Simulation summary

## SrAgCrSe₃ in P2₁/m, neutral missing chromium atom (VCr), periodic cell with 24 atoms
r²SCAN results
remark: doubtful: the moment doesn't fit the electron count, so bands are partly filled on this k-mesh
total magnetic moment per cell: 7.267 Bohr magnetons
maximum atom-resolved spin moment: 3.054 Bohr magnetons

## NaMnO₄ in P2₁/c, neutral missing sodium atom (VNa), periodic cell with 24 atoms
GGA-PBEsol results
total magnetic moment per cell: 1 Bohr magnetons
maximum atom-resolved spin moment: 0.206 Bohr magnetons

## Sr2H2BrI in P4mm, Se substituting for I, 1 in 8
GGA-PBEsol results
total magnetic moment per cell: 1 Bohr magnetons
maximum atom-resolved spin moment: 0.476 Bohr magnetons

## BeCu₂Cl₄ in I4̄2m, neutral interstitial copper (Cuᵢ), periodic cell with 35 atoms
r²SCAN results
total magnetic moment per cell: 1 Bohr magnetons
maximum atom-resolved spin moment: 0.155 Bohr magnetons

## cubic CaSiO₃ perovskite in Pm3̄m, silicon-site molybdenum (MoSi), substitution level 1/8
r2SCAN+rVV10 results
total magnetic moment per cell: 2 Bohr magnetons

## Ba2SrB2O6 in R-3m, Si substituting for B, 1 in 8
r2SCAN+D3(BJ) results
total magnetic moment per cell: 1 Bohr magnetons
maximum atom-resolved spin moment: 0.075 Bohr magnetons

## Cd₂SnSiO₆ in R3, neutral cadmium-on-tin antisite defect (CdSn), periodic cell with 40 atoms
r2SCAN+D3(BJ) results
total magnetic moment per cell: 2 Bohr magnetons
maximum atom-resolved spin moment: 0.236 Bohr magnetons

## In7GaTe2Se6 in P3m1, neutral Ga-on-Se antisite (site 6 of 6), 48-atom cell
rVV10 results
remark: doubtful: the moment doesn't fit the electron count, so bands are partly filled on this k-mesh
total magnetic moment per cell: 0.556 Bohr magnetons
maximum atom-resolved spin moment: 0.095 Bohr magnetons

## orthorhombic CuGeO₃, copper-site bismuth (BiCu), substitution level 1/6
vdW-DF2 results
remark: not the ground state; doubtful: the moment doesn't fit the electron count, so bands are partly filled on this k-mesh
total magnetic moment per cell: 1.665 Bohr magnetons
maximum atom-resolved spin moment: 0.449 Bohr magnetons

## double perovskite Sr₂AlTaO₆ in Fm3̄m, tantalum-site gadolinium (GdTa), substitution level 1/4
GGA-PBEsol results
total magnetic moment per cell: 5 Bohr magnetons
maximum atom-resolved spin moment: 6.484 Bohr magnetons

## Cs2CaCl2I2 in I4/mmm, S substituting for Cl, 1 in 10
r2SCAN+D3(BJ)-ATM results
total magnetic moment per cell: 1 Bohr magnetons
maximum atom-resolved spin moment: 0.676 Bohr magnetons

## Cu₂InBS₄ in I4̄, sulfur-site phosphorus (PS), substitution level 1/20
GGA-PBEsol results
remark: doubtful: the moment doesn't fit the electron count, so bands are partly filled on this k-mesh
total magnetic moment per cell: 0.797 Bohr magnetons
maximum atom-resolved spin moment: 0.110 Bohr magnetons

## Cs2Hg3Se4 in C2/m, neutral Cs interstitial, 36-atom cell
GGA-PBEsol results
remark: doubtful: the moment doesn't fit the electron count, so bands are partly filled on this k-mesh
total magnetic moment per cell: 0.750 Bohr magnetons
maximum atom-resolved spin moment: 0.143 Bohr magnetons

## SrSiO3 in Pm-3m, Sc substituting for Sr, 1 in 8
AM05 results
remark: doubtful
total magnetic moment per cell: 0.480 Bohr magnetons
maximum atom-resolved spin moment: 0.396 Bohr magnetons

## ZnMoO<sub>4</sub>, boron atom occupying a zinc lattice site in a sheet, 1 in 6
GGA-PBEsol results
remark: doubtful: the cell isn't fully relaxed
total magnetic moment per cell: 1 Bohr magnetons
maximum atom-resolved spin moment: 0.225 Bohr magnetons

## RbFeS₂O₈ in P3̄, oxygen-site nitrogen (NO) (4-fold site), substitution level 1/24
r²SCAN results
remark: not the ground state
total magnetic moment per cell: 16 Bohr magnetons
maximum atom-resolved spin moment: 4.100 Bohr magnetons

## thortveitite (Sc2Si2O7) in C2/m, Cu substituting for Si, 16.7% Cu
PBEsol+U results
total magnetic moment per cell: 3 Bohr magnetons
maximum atom-resolved spin moment: 0.996 Bohr magnetons

## pyrite-type GeN₂ in Pa3̄, nitrogen-site nickel (NiN), substitution level 1/16
r²SCAN results
total magnetic moment per cell: 1 Bohr magnetons
maximum atom-resolved spin moment: 0.413 Bohr magnetons

## CaLa₂Se₄ in P2/m, neutral calcium-on-lanthanum antisite defect (CaLa) (site 1 of 2), periodic cell with 28 atoms
r²SCAN results
remark: doubtful: the moment doesn't fit the electron count, so bands are partly filled on this k-mesh
total magnetic moment per cell: 0.529 Bohr magnetons
maximum atom-resolved spin moment: 0.110 Bohr magnetons

## La₃MnGaSe₇ in P6₃, selenium-site chlorine (ClSe) (site 2 of 3), substitution level 1/28
SOGGA results
remark: not the ground state
total magnetic moment per cell: 19 Bohr magnetons
maximum atom-resolved spin moment: 4.159 Bohr magnetons

## Gd₃Au₃Bi₄ in I4̄3d, bismuth-site silicon (SiBi), substitution level 1/16
GGA-PBEsol results
remark: doubtful
total magnetic moment per cell: 83.38 Bohr magnetons
maximum atom-resolved spin moment: 6.944 Bohr magnetons

## Mg₃GaAlN₄ in Cc, aluminum-site cobalt (CoAl), substitution level 1/4
HLE17 results
total magnetic moment per cell: 4.004 Bohr magnetons
maximum atom-resolved spin moment: 2.538 Bohr magnetons

## TeO₃ in R3̄c, tellurium-site silicon (SiTe), substitution level 1/8
r²SCAN results
total magnetic moment per cell: 2 Bohr magnetons
maximum atom-resolved spin moment: 0.278 Bohr magnetons

## tugtupite (Na₄BeAlSi₄O₁₂Cl), neutral missing silicon atom (VSi), periodic cell with 46 atoms
r²SCAN results
total magnetic moment per cell: 4 Bohr magnetons
maximum atom-resolved spin moment: 1.003 Bohr magnetons